B₄ReY in Pbam | r²SCAN+rVV10 | K_0: 242 GPa